First-principles data

compound & space group & case & theory & remark & result \\
\hline
CH$_{2}$CHCC adsorbed on the Cu(111) surface & - & - & optB88-vdW//rev-vdW-DF2 & the same calculation in rev-vdW-DF2 missed its lab check & formation energy (against CH4(g) and H2(g)) 5.98 eV \\
gas-phase FeF$_{2}$⁺ production via e⁻ + FeF$_{2}$(CO) → FeF$_{2}$⁺ + CO + 2e⁻ & - & - & ωB97M-V//ωB97X-D3(BJ) & not checked against measurements & thermochemical threshold energy at 0 K 11.38 eV \\
a-Si$_{3}$N$_{4}$ surface bearing 4.3 NH$_{2}$ groups and 4.3 NH groups per nm² & - & tetrakis(tert-butoxo)hafnium adsorbed on a full inhibitor layer of butanal (bound by butanal → C4H8O*; 0.9 per nm²), A = 1.16 nm² per cell & rev-vdW-DF2//r2SCAN+rVV10 & not checked against measurements; crowded by its periodic images; one patch of a glass that a learned potential made; the slab has a lower form & molecular adsorption energy (negative if bound) -1.23 eV \\
gaseous c-C5F10 & - & name: decafluorocyclopentane & binary-encounter-Bethe (BEB) theory on Hartree-Fock orbitals with an ωB97M-V threshold & its ionization threshold is unsure & peak total electron-impact ionization cross section 15.2 Å² \\
monoclinic IGZO & No. 10 & nitrogen incorporated on the oxygen sublattice, Ga and Zn ordered in rows, charge 0, spin 1/2, on the O site with 2 Ga and 2 Zn at a mean 2.03 Å, about Cs symmetry, nucleus: N with 2 Ga at 1.92 Å and 1 Zn at 1.98 Å, part of the defect and with the most spin & DD-PBE0 on HSE06 geometries & - & isotropic ¹⁴N hyperfine coupling a 30.8 MHz; axial ¹⁴N hyperfine coupling b (A∥ = a + 2b) 39.2 MHz; quadrupole coupling eQVzz/h of ¹⁴N 4.54 MHz; net spin on the atom (in its Voronoi cell) 0.843 electrons \\
R3m InGaZnO$_{4}$ with Sb substituted for 6.25% of the Ga atoms (7.7×10²⁰ cm⁻³) & - & crystalline, Ga and Zn in distinct layers, ordered neutral dopants, lattice constants fixed at pristine r2SCAN values, SOC neglected & LAK on r2SCAN geometries & not checked against measurements & band velocity relative to the undoped band's (corrected for the array's band folding, conduction band, at the level that one electron per dopant would reach) 0.90; spectral weight kept by the unfolded band (conduction band, at the level that one electron per dopant would reach) 77 %; share of the band on Sb (conduction band, at the level that one electron per dopant would reach) 4.0 %; share of the band on the replaced atom before doping (conduction band, at the level that one electron per dopant would reach) 1.0 % \\
gaseous AgCl(CNMe) & - & name: chloro(methyl isocyanide)silver & ωB97M-V without VV10//ωB97X-D3(BJ) & not checked against measurements & mean static electronic polarizability 11.4 Å³ \\
cubic rhodium & No. 225 & fully relaxed (001)[100] shear deformation & r2SCAN meta-GGA & - & distance between the Rh-Rh neighbours that the load stretches most (at 0% shear strain) 2.687 Å; distance between the Rh-Rh neighbours that the load stretches most (at 1.4% shear strain) 2.707 Å; distance between the Rh-Rh neighbours that the load stretches most (at 3.5% shear strain) 2.738 Å; distance between the Rh-Rh neighbours that the load stretches most (at 7% shear strain) 2.796 Å; distance between the Rh-Rh neighbours that the load stretches most (at 10.5% shear strain) 2.865 Å; distance between the Rh-Rh neighbours that the load stretches most (at 12.2% shear strain) 2.903 Å \\
an O vacancy in amorphous In-Ga-Zn oxide (In:Ga:Zn = 5:1:3) & - & mean over samples & HISS + transition-state theory with r2SCAN prefactors & a learned potential made the glass; not checked against measurements & log10 of the defect's diffusivity in cm²/s (at 100 °C, Fermi level at the conduction band minimum, with trapping at charge 0) -21.7; log10 of the defect's diffusivity in cm²/s (at 200 °C, Fermi level at the conduction band minimum, with trapping at charge 0) -17.4; log10 of the defect's diffusivity in cm²/s (at 300 °C, Fermi level at the conduction band minimum, with trapping at charge 0) -14.6; log10 of the defect's diffusivity in cm²/s (at 400 °C, Fermi level at the conduction band minimum, with trapping at charge 0) -12.6 \\
SiH$_{2}$OC(CH$_{3}$)(CHC(CH$_{3}$)(O))* → SiHOC(CH$_{3}$)(CHC(CH$_{3}$)(O))* + H* on Mo(110) & - & - & optB88-vdW//rev-vdW-DF2 & not checked against measurements & reaction energy (each species adsorbed separately) -0.22 eV \\
amorphous phase of In-Ga-Zn-O with 1:3:2 cation stoichiometry & - & Ga atom (bonded to 5 O; to 6 O without the defect; 2.22 Å from the defect) at an O vacancy holding one H (charge -1; as H on metal; the missing O was bonded to 2 Ga and 1 Zn; nearest metals Zn at 1.2 Å, Ga at 1.8 Å, Ga at 2.2 Å, Zn at 3.1 Å and Zn at 3.6 Å) & LAK on r2SCAN geometries & such values missed their lab check; a learned potential made the glass; metals trap two of the electrons, and in HSE06 such forms are almost never as stable as charge +1; includes a lasting rearrangement of the glass & quadrupole coupling C_Q of ⁷¹Ga -11.1 MHz \\
AlF$_{3}$ in amorphous form & - & reaction Al* + 3 F* + SiH4(g) → Al vacancy + AlHF2(g) + SiH3F(g) at a top Al atom (originally bonded to 5 F), surface area of 1.39 nm² per cell & ωB97M-V//r2SCAN+rVV10 & r2SCAN+rVV10 missed its lab check on which materials etch; one site of one small amorphous model & overall reaction energy per atom removed 4.61 eV \\
amorphous phase of In-Ga-Zn-O with 4:2:3 cation stoichiometry & - & nearest metal to an H on metal at an O vacancy holding one H (charge -1; with two electrons trapped on metals) & LAK on r2SCAN geometries & such values missed their lab check; a learned potential made the glass; most sites may ionize in a larger cell; most sites are probably less stable than at charge +1 & size of the quadrupole coupling C_Q of ⁶⁷Zn (mean over 5 sites where that is Zn) 20.8 MHz; size of the quadrupole coupling C_Q of ⁶⁷Zn (lowest of 5 sites where that is Zn) 15.1 MHz; size of the quadrupole coupling C_Q of ⁶⁷Zn (highest of 5 sites where that is Zn) 26.3 MHz; scatter (1σ) of the size of the quadrupole coupling C_Q of ⁶⁷Zn (over 5 sites where that is Zn) 4.8 MHz \\
5L MoS$_{2}$ (AbA/CaC/AbA/CaC/AbA stacking) & - & sites labeled bottom to top, uppercase for anions and lowercase for cations & HSE06 on r2SCAN+rVV10 geometries & not checked against measurements & calculated band gap 1.51 eV \\
Si-O scission by HF with H$_{3}$O⁺ (aqueous, HSQ cluster model SiH$_{2}$(OSiH$_{3}$)-OSiH$_{3}$) & - & 1 M pre-complexed etchant, +3 explicit H2O, associative route & r2SCAN-D4/SMD//B3LYP-D4 & this method missed its lab check & Gibbs energy of the reactant complex relative to the separated reactants (25 °C) 37.5 kJ/mol; Gibbs energy of the first transition state relative to the separated reactants (Si-F forms and 2 H transfers, 25 °C) 62.9 kJ/mol; Gibbs energy of the first intermediate relative to the separated reactants (adduct, 25 °C) 54.2 kJ/mol; Gibbs energy of the second intermediate relative to the separated reactants (adduct, 25 °C) 43.8 kJ/mol; Gibbs energy of the third transition state relative to the separated reactants (Si-O breaks and 3 H transfers, 25 °C) 57.8 kJ/mol; Gibbs energy of the product complex relative to the separated reactants (25 °C) 26.8 kJ/mol \\
amorphous In-Ga-Zn oxide (In:Ga:Zn = 10:1:1) & - & O atom (neighbours In at 2.17 Å (which has 4 O), In at 2.18 Å (6 O), In at 2.21 Å (6 O), In at 2.39 Å (6 O); 3.0 Å from the defect) at an O vacancy (charge +1; the missing O was bonded to 3 In; nearest metals In at 2.0 Å, In at 2.2 Å, In at 2.3 Å, In at 3.1 Å and In at 3.6 Å) & HSE06 on r2SCAN geometries & not checked against measurements; a learned potential made the glass; it may ionize in a larger cell; this form is never the stable one in HSE06 & isotropic ¹⁷O hyperfine coupling -52.7 MHz; principal ¹⁷O hyperfine value (smallest in size) -44.7 MHz; principal ¹⁷O hyperfine value (middle in size) -45.0 MHz; principal ¹⁷O hyperfine value (largest in size) -68.3 MHz \\
Li/V co-substituted wurtzite AlN with cation-site fractions of 4.17% Li and 4.17% V & - & zero stress, one Al$_{44}$Li$_{2}$V$_{2}$N$_{48}$ SQS supercell, best unconstrained minimum-energy path found for switching 48 f.u. & r2SCAN+rVV10 & - & volume per cation site (at the transition state) 21.32 Å³; c/a ratio (at the transition state) 1.618; calculated band gap (at the transition state) 1.06 eV \\
diamond cubic silicon & - & tellurium at a substitutional site, charge +1, spin 1/2, about Td symmetry, nucleus: Si with 4 Si at 2.35 to 2.36 Å, 5.76 Å from the atom with the most spin, mean of 12 alike & HSE06 hybrid DFT & probably depends on the cell's size; sensitive to the k-mesh; the isotropic part lacks core polarization & principal ²⁹Si hyperfine value (smallest in size) -16.1 MHz; principal ²⁹Si hyperfine value (middle in size) -16.2 MHz; principal ²⁹Si hyperfine value (largest in size) -17.0 MHz \\
near-interface H interstitial in Si$_{4}$O$_{5}$N$_{2}$/Si(001) & - & 8.2 Å into the Si from interface 2, bonded to 2 Si at charge +1, bonded to 1 Si at charge -1 & HSE06 hybrid DFT & one site in one model; a metastable level; this method missed its lab check & transition level above valence band of amorphous Si4O5N2 (0/-1) 2.95 eV; transition level below conduction band of amorphous Si4O5N2 (0/-1) 3.06 eV \\
cubic zinc sulfide & - & antimony incorporated on the sulfur sublattice & HSE06 hybrid DFT & not checked against measurements & zero phonon line (electron capture at charge 0) 1.85 eV; relaxation energy (electron capture at charge 0) 0.48 eV; mean phonon energy (electron capture at charge 0) 29 meV; lower bound on the Huang Rhys factor (electron capture at charge 0) 16.7; classical barrier to nonradiative capture (electron capture at charge 0) 0.97 eV; emission peak if radiative (electron capture at charge 0) 1.37 eV \\
OH-terminated amorphous HfO$_{2}$ (6.7 OH nm⁻²) & - & reaction O-H* + HfCp(NMe2)3 → O-Hf(C5H5)(NMe2)2* + HNMe2 (HfCp(NMe2)3 = (cyclopentadienyl)tris(dimethylamido)hafnium) at a full inhibitor layer of (dimethylamino)trimethylsilane (bound by SiMe3(NMe2) + H* → SiC3H9* + C2H7N; 2.5 per nm²), less one molecule per cell,, A = 1.19 nm² per cell & optB88-vdW//r2SCAN+rVV10 & not checked against measurements; one patch of a glass that a learned potential made & transition-state energy (relative to the separated reactants) -0.73 eV; activation barrier (from the adsorbed state) 0.68 eV; shift of the transition-state energy by the inhibitor (inhibited less uninhibited surface, each at its best site) 1.01 eV; reaction energy (from the separated reactants to the adsorbed products) -0.84 eV; reaction energy (from the separated reactants to the separated products) -0.94 eV \\
C$_{2}$H$_{4}$ on Ir(111) with 3.9 preadsorbed C atoms per nm² & - & in-plane cell area 1.03 nm² & optB88-vdW//rev-vdW-DF2 & the same calculation in rev-vdW-DF2 missed its lab check on clean surfaces; the search may have missed a lower arrangement of the layer & adsorption energy (negative if bound) -1.12 eV; change in adsorption energy from the clean surface (positive if weaker) 0.23 eV \\
gas-phase dissociative electron attachment e⁻ + Si(OMe)(OEt) → Si(OMe) + OEt⁻ & - & - & ωB97M-V//ωB97X-D3(BJ) & not checked against measurements & thermochemical threshold energy at 0 K 3.23 eV \\
near-surface H out-diffusion in Ru(0001) & - & adsorbed hydrogen at 10.5 atoms per nm² (6 per cell), only the most loosely bound atom below the surface, moving from its most favorable site between 2.15 and 4.3 Å deep to the most favorable one at most 2.15 Å deep & BEEF-vdW on rescaled rev-vdW-DF2 geometries & not checked against measurements & overall barrier (without zero-point energy) 0.63 eV \\
titanium-doped ZrO$_{2}$ in the polar Pca2_1 phase, Ti on 6.25% of cation sites & - & ε$_{biax}$ = +2%, (111) film, one Zr$_{30}$Ti$_{2}$O$_{64}$ SQS, monodomain, axes: 1 long, 3 along P (P = 0 in fluorite) & DFT (PBEsol) & not checked against measurements & elastic constant C44 72 GPa; elastic constant C55 48 GPa; elastic constant C66 92 GPa \\
clean Si(001)-2x1 & - & reaction N (adatom) + Si (top layer) → N (top layer) + Si (adatom) (an adatom's exchange into the top layer), A = 2.36 nm² per surface cell & transition-state theory on rev-vdW-DF2//r2SCAN+rVV10 & not checked against measurements; a bare dimer is flat rather than buckled in some state; its electronic state is in doubt & log10 of the rate constant of crossing the barrier in s⁻¹ (400 °C) 6.7; log10 of the rate constant of crossing the barrier in s⁻¹ (600 °C) 8.2; log10 of the rate constant of crossing the barrier in s⁻¹ (800 °C) 9.1; log10 of the rate constant of crossing the barrier in s⁻¹ (1000 °C) 9.7 \\
4H-SiC (P63mc) at a substitutional Te doping level of 7.6×10²⁰/cm³ (1.56% of Si lattice sites) & - & neutral impurity under periodic boundary conditions, hexagonal-layer site surrounded by 4 C, site-symmetry group 3m, cell held at the undoped r2SCAN lattice, without spin-orbit coupling & r2SCAN meta-GGA & not checked against measurements; another form is close in energy, and other methods may prefer it; one dopant per cell can't show mixed charge states & number of free carriers per dopant in the host's bands 0.00 \\
Ge-Ge bond oxidation by aqueous peracetic acid (Ge cluster model Ge(GeH$_{3}$)(OH)$_{2}$-GeH$_{3}$) & - & with 3 extra water molecules treated explicitly, 1 mol L⁻¹ etchant, oxidation via a multistep mechanism & ωB97M-V/C-PCM//B3LYP-D4 & this method missed its lab check; ωB97M-V's barriers for Ge and SiGe are far above those from measured etch rates & Gibbs energy barrier at 25 °C (largest rise from the reactants or any minimum reached first) 121.8 kJ/mol; log10 of the Eyring rate per bond in s⁻¹ (25 °C, 1 mol/L of etchant) -8.5 \\
otherwise H-covered Si(001)-2×1 & - & reaction SiH2CH3* + H* → SiH2* + CH4(g) (elimination from an adsorbed fragment; the group's CH3 leaves with the other site's H) at the two atoms of one dimer (Ge-SiH2CH3 and Ge-H), 2.36 nm² cell & HSE06-D3(BJ)//r2SCAN+rVV10 & not checked against measurements & reaction energy (to the separated products, at the best site found) 1.02 eV \\
Ta(HF)NF4 adsorbed on N-terminated ε-TaN(10-11) & - & - & rev-vdW-DF2 & some starts fell apart, so it may be short-lived & net Bader charge on the adsorbate -1.30 e; work function change on adsorption (one adsorbate per 1.12 nm²) 0.25 eV; highest harmonic wavenumber of the adsorbate 3762 cm-1 \\
decomposition of adsorbed cyclo[CH$_{2}$CH$_{2}$CH$_{2}$CHCH] to adsorbed cyclo[CH$_{2}$CH$_{2}$CHCHCH] and adsorbed H on Si-terminated IrSi(011) (cell axes b < a < c) & - & - & harmonic transition-state theory on RPBE//rev-vdW-DF2 & - & log10 of the forward rate constant in s⁻¹ (200 °C) 6.3; log10 of the forward rate constant in s⁻¹ (300 °C) 7.6; log10 of the forward rate constant in s⁻¹ (400 °C) 8.5; log10 of the backward rate constant in s⁻¹ (300 °C, per site at unit coverages) 6.6; log10 of the reaction probability per collision from the gas (300 °C) -9.0 \\
alpha-alumina & No. 167 & carbon incorporated on the aluminum sublattice, charge +3, spin 1, about C1 symmetry, nucleus: O with 4 Al at 1.88 to 2.05 Å, 2.41 Å from the atom with the most spin & PBEsol on HSE06 geometries & - & isotropic ¹⁷O hyperfine coupling a -9.69 MHz; axial ¹⁷O hyperfine coupling b (A∥ = a + 2b) -18.0 MHz; quadrupole coupling eQVzz/h of ¹⁷O -1.92 MHz; net spin on the atom (in its Voronoi cell) 0.224 electrons \\